Simulation summary

| crystal | symmetry | system | theory | remark | result |
|---|---|---|---|---|---|
| reaction SiH2N(C(CH3)(NCH(CH3)2))(CH(CH3)2)* → iPr-amd* + SiH2* on Ni/Si-terminated NiSi(010) (axes b < a < c) | - | iPr-amd: N,N'-diisopropylacetamidinate | harmonic transition-state theory on optB88-vdW//rev-vdW-DF2 | the same calculation in rev-vdW-DF2 missed its lab check on barriers | log10 of the forward rate constant in s⁻¹ (200 °C) 4.0; log10 of the forward rate constant in s⁻¹ (300 °C) 5.5; log10 of the forward rate constant in s⁻¹ (400 °C) 6.6; log10 of the backward rate constant in s⁻¹ (300 °C, per site at unit coverages) 0.0 |
| clean TiN(100) | - | etch step *NH2 + *NH → *N + NH3(g) (NH3 forming from NH2 and a neighbouring NH; once the site has reacted with 3 HCl), 1.16 nm² cell | r²SCAN+rVV10 | the initial surface has a lower form; the initial surface may have a lower form | zero-point correction to the reaction energy (to the separated products) -0.07 eV |
| WSi2 | I4/mmm | slip by [100] on (001), between atomic planes 1.32 Å apart | RPBE on r²SCAN geometries | not checked against measurements | unstable stacking fault energy (relaxed only along the normal) 3066 mJ/m² |
| Ru(acac)2(CO)2 adsorbed on Ru(0001) precovered with 3.8 NH per nm² | - | 1.59 nm² cell, acac: acetylacetonate | optB88-vdW//rev-vdW-DF2 | the same calculation in rev-vdW-DF2 missed its lab check on clean surfaces | adsorption energy (negative if bound) -2.27 eV; change in adsorption energy from the clean surface (positive if weaker) 0.49 eV |
| antipolar orthorhombic (Pbca) ZrO2 with Cd on 6.25% of the cation sites and compensating vacancies on 3.12% of the O sites | - | stress-free, one quasi-random Zr30Cd2O62 cell | r²SCAN+rVV10 | - | mean Bader charge of Cd 1.32 e; mean Bader charge of Zr 2.68 e; mean Bader charge of O -1.34 e |
| polar orthorhombic (Pca21) ZrO₂ with Zn on 6.25% of the cation sites and compensating vacancies on 3.12% of the O sites | - | stress-free, one quasi-random Zr30Zn2O62 cell, single domain, axis 1 the long one and 3 along the polarization as counted from fluorite | r²SCAN+rVV10 | not checked against measurements | piezoelectric constant d33 -1.4 pm/V; piezoelectric constant d31 -0.4 pm/V; piezoelectric constant d32 -3.5 pm/V; piezoelectric constant d15 0.2 pm/V; piezoelectric constant d24 12.9 pm/V; piezoelectric constant d33,f of a clamped film (along c) -2.66 pm/V |
| the third transition state in the aqueous cleavage of the Si-N bond of Si(NH2)3-NHSiH3 (a cluster model of silicon nitride) by H2F3⁻ | - | 3 further explicit waters, etchant at 1 mol/L, associative path; at this point: Si-N breaks | ωB97M-V/SMD//B3LYP-D4 | - | Si-N Wiberg bond order (bond to the leaving group) 0.10; intrinsic atomic orbital charge on the central Si 1.86 e; intrinsic atomic orbital charge on the leaving N -1.02 e |
| layered hexagonal GaN co-doped with 25 cat% Ca and 25 cat% Hf, held flat | - | stress-free, one quasi-random Ga24Ca12Hf12N48 cell | r2SCAN meta-GGA | not checked against measurements | lattice constant a 3.606 Å; lattice constant c 4.696 Å |
| SiI₂N(CH₃)₂(ads) → N(CH₃)₂(ads) + SiI₂(ads) on Si-terminated t-MoSi₂(112) | - | - | harmonic transition-state theory on RPBE//rev-vdW-DF2 | a pose with a barely broken bond is lower | log10 of the backward rate constant in s⁻¹ (300 °C, per site at unit coverages) 7.2 |
| clean Mo(110) | - | reaction [O]* + Ru(tmm)(CO)3 → [O]Ru(tmm)(CO)2* + CO (Ru(tmm)(CO)3 = tricarbonyl(trimethylenemethane)ruthenium) at a full inhibitor layer of acetic acid (bound by AcOH → C2H3O* + O* + ½ H2; 3.9 per nm²), 1.54 nm² cell | r²SCAN+rVV10 | not checked against measurements; the top may be a constrained point on the way into the layer | transition-state energy (relative to the separated reactants) 0.95 eV |
| beta-Si3N4 | P63/m | interstitial O | HSE06 hybrid DFT | - | distance from the O atom to its nearest neighbour, N (charge +2) 1.42 Å; distance from the O atom to its nearest neighbour, N (charge +1) 1.29 Å; distance from the O atom to its nearest neighbour, N (charge 0) 1.50 Å; distance from the O atom to its nearest neighbour, Si (charge -2) 1.75 Å |
| single Ag adatom on clean TaC(100) | - | unreacted with the surface | DFT (PBEsol) | the same calculation in r2SCAN+rVV10 missed its lab check | binding energy against the free atom (positive if bound) 1.82 eV |
| anatase TiO₂ | #141 | Ti-site Cu, charge +2, spin 5/2, about Cs symmetry, nucleus: O with 2 Ti at 1.92 to 1.95 Å and 1 Cu at 1.98 Å, 1.98 Å from the atom with the most spin, mean of 2 alike | r²SCAN on HSE06 geometries | a lower, rearranged state exists | quadrupole coupling eQVzz/h of ¹⁷O -4.24 MHz; net spin on the atom (in its Voronoi cell) 0.178 electrons |
| polar orthorhombic (Pca21) Hf0.5Zr0.5O2 with Ce on 6.25% of the cation sites | - | stress-free, one quasi-random Hf15Zr15Ce2O64 cell | r2SCAN meta-GGA | - | mean static permittivity (at fixed strain) 24.9; static permittivity along the long axis a (at fixed strain) 21.5; static permittivity along b (at fixed strain) 26.8; static permittivity along the polar axis c (at fixed strain) 26.3 |
| tetragonal TiTaN₂ | #141 | Coᵢ diffusion, an ordered alloy | PBEsol on r²SCAN geometries | not checked against measurements | migration barrier (along [010]) 0.79 eV; migration barrier (in all three dimensions) 0.83 eV; solution energy at the highest saddle (against bulk Co) 6.36 eV |
| SiO₂ (amorphous, surface OH: 4.1 nm⁻²) | - | band of the umbrella of CH3 bonded to C (mixed with the wag of CH2 bonded to C and N; 4 modes per cell) at the reacting site before the step O-H* + O-Hf(NEtMe)3* → (O)2Hf(NEtMe)2* + HNEtMe (earlier: Hf(NEtMe)4 binds at O-H and loses NEtMe as HNEtMe), 1.5 nm² cell | DFT (PBEsol) | not checked against measurements; one small patch, and a learned potential made the glass; rough, from few k-points | infrared intensity (per cell, summed over both in-plane directions) 48 km/mol |
| GaAs (F-43m) with C on 1.56% of the As sites (3.4×10²⁰ cm⁻³) | - | periodic array of neutral dopants, at the undoped r2SCAN lattice, no spin-orbit coupling | LAK on r²SCAN geometries | not checked against measurements | band velocity relative to the undoped band's (corrected for the array's band folding, at the Fermi surface) 0.98; spectral weight kept by the unfolded band (at the Fermi surface) 98 %; share of the band on C (at the Fermi surface) 0.9 %; share of the band on the replaced atom before doping (at the Fermi surface) 1.1 % |
| gaseous MoCl2(PMe3)2⁺ | - | quartet, cation of: dichlorobis(trimethylphosphine)molybdenum | ωB97X-D3(BJ) | a ground state's spin is unsure | zero-point energy 6.373 eV |
| Ti–O bond scission in Ti(OH)₂F-OTi(OH)₃, a molecular model of TiO₂, via acidic hydrolysis with H₃O⁺ in water | - | 3 further explicit waters, etchant at 1 mol/L, hydrolysis | ωB97M-V/SMD//B3LYP-D4 | this method missed its lab check; includes the metal's uptake of water; the metal may hold too few waters; forms with a further bridge, which can be much lower, were left out | electronic energy of the reactant complex relative to the separated reactants -88.0 kJ/mol; electronic energy of the transition state relative to the separated reactants (Ti-O breaks) -43.6 kJ/mol; electronic energy of the product complex relative to the separated reactants -47.7 kJ/mol |
| second intermediate in the aqueous cleavage of the Ge-O bond of Ge(OH)3-OGe(OH)3 (a cluster model of GeO2) by H2O2 (keeping its O-O bond) | - | 3 further explicit waters, etchant at 1 mol/L, associative path; at this point: adduct | ωB97M-V/SMD//B3LYP-D4 | - | Ge-O Wiberg bond order (bond to the leaving group) 0.39; intrinsic atomic orbital charge on the central Ge 1.74 e; intrinsic atomic orbital charge on the leaving O -0.80 e |
| gas-phase dissociation IrCp(CO)(N2) → IrCp(CO) + N2 | - | - | ωB97M-V//ωB97X-D3(BJ) | not checked against measurements; a ground state's spin is unsure | bond dissociation energy at 0 K 1.28 eV |
| diamond cubic Si | Fd-3m | interstitial Si, in its lowest form at each charge | DD-r²SCAN | - | isotropic principal value of the elastic dipole (positive if it expands the crystal) (charge +2, Fermi level at the valence band top) 7.4 eV |
| aminated m-HfO₂(001) with 3.8 bridging NH₂/nm² and 3.8 bridging OH/nm² | - | surface O atom (bonded to 2 Hf, and to Hf of the adsorbate; 0.4 Å below the adsorbate-free surface's top heavy atom) beside the adsorbed product of the step N-H* + HfCl4 → N-HfCl3* + HCl, coverage 0.95 per nm² | r²SCAN on r²SCAN+rVV10 geometries | the surface is metastable, as it has a lower form; the product may have lower forms | Bader charge of O (ground state) -1.30 e; Bader charge of O (with the core hole, counting its charge) -0.80 e |
| the aqueous cleavage of the Ga-O bond of Ga(OH)2(H2O)-OGa(OH)2(H2O) (a cluster model of Ga2O3) by acetic acid | - | 3 further explicit waters, etchant at 1 mol/L, a path on which the metal first binds the new group | r²SCAN-D4/SMD//B3LYP-D4 | this method missed its lab check; the metal has fewer neighbors than in many solids, so may react far more easily than its film; the metal may hold too few waters; ωB97M-V's barriers on metals are below measured ones; forms with a further bridge, which can be much lower, were left out | Gibbs energy barrier at 25 °C (largest rise from the reactants or any minimum reached first) 42.7 kJ/mol; log10 of the Eyring rate per bond in s⁻¹ (25 °C, 1 mol/L of etchant) 5.3 |
| gaseous Co(CO)(NO)(SMe2) | - | name: carbonyl(dimethyl sulfide)(nitrosyl)cobalt | ωB97X-D3(BJ) | - | Hirshfeld charge on the Co atom 0.02 e; Hirshfeld charge on the carbonyl ligand -0.05 e; Hirshfeld charge on the nitrosyl ligand -0.24 e; Hirshfeld charge on the dimethyl sulfide ligand 0.27 e |
| amorphous In-Zn-O with In:Zn = 1:3 | - | Zn atom (bonded to 4 O; 2.47 Å from the defect) at interstitial H (charge +1; as a hydroxyl; nearest metals Zn at 2.5 Å, Zn at 2.5 Å, Zn at 2.5 Å, Zn at 2.6 Å and Zn at 2.7 Å) | r2SCAN meta-GGA | such values missed their lab check; a learned potential made the glass | quadrupole coupling C_Q of ⁶⁷Zn -11.5 MHz; field-gradient asymmetry η 0.07 |
| t-Hf₀.₅Zr₀.₅O₂ (101) slab in vacuum (P42/nmc, 5 cation layers) | - | indexed on a 3.6 × 3.6 × 5.2 Å cell, Hf and Zr in alternate planes, with 4 H2O taken up on each face per 45 Å² cell | LDA on r²SCAN+rVV10 geometries | the same calculation in r2SCAN+rVV10 missed its lab check; it may have no barrier to the lower form; only metastable | surface energy (mean of both faces, relative to the crystal and free H2O at 0 K) -0.7 J/m2; energy change from the bare film (per H2O taken up, negative if favorable) -1.480 eV |
| C₂H₆ adsorbate on the Si termination of HfSi(210) (axis convention b < c < a) | - | - | detailed balance with unit sticking on rev-vdW-DF2 | this method missed its lab check on binding energies | log10 of the desorption rate constant in s⁻¹ (200 °C) 10.9; log10 of the desorption rate constant in s⁻¹ (300 °C) 11.5; log10 of the desorption rate constant in s⁻¹ (400 °C) 11.9 |
| gaseous SnMe3(O2CH) | - | name: (formato)trimethyltin | ωB97M-V without VV10//ωB97X-D3(BJ) | - | dipole moment 2.26 D |
| bare Cu(111) | - | HfCl4 adsorbed on a full inhibitor layer of hexafluoroacetylacetone (enol) (bound by Hhfac → C5HO2F6* + ½ H2; 2.7 per nm²), less one molecule per cell,, 1.48 nm² cell | r²SCAN+rVV10 | - | shortest distance from the molecule's Cl to the surface's Cu 2.37 Å; shortest distance from the molecule's Hf to the surface's Cu 2.78 Å; height of the precursor's Hf above the undisturbed layer's top heavy atom -2.5 Å; net Bader charge of the adsorbed molecule -0.16 e |
| amorphous In-Zn-O with In:Zn = 1:1 | - | O atom (bonded to 3 In and 1 Zn; 3.13 Å from the defect) at an O vacancy holding two H (charge 0; as two H on metals; the missing O was bonded to 4 In; nearest metals In at 2.1 Å, In at 2.2 Å, In at 2.2 Å, In at 2.3 Å and Zn at 3.5 Å) | r2SCAN meta-GGA | such values missed their lab check; a learned potential made the glass | quadrupole coupling C_Q of ¹⁷O -3.83 MHz; field-gradient asymmetry η 0.65 |
| a free-standing (101) film of 6 cation layers cut from tetragonal (P42/nmc) HfO2 | - | indexed on a 3.6 × 3.6 × 5.2 Å cell, bare, doped with 2 In for Hf and 1 O vacancy per 45 Å² cell, dopants in the outermost cation layer | r²SCAN+rVV10 | not checked against measurements; includes the doped film's leaving its phase; the k-mesh can miss a band edge | ionisation energy (face near the dopants) 7.02 eV; ionisation energy (far face) 4.97 eV; electron affinity (face near the dopants) 4.22 eV; electron affinity (far face) 2.17 eV; calculated band gap (counting any surface states) 2.8 eV |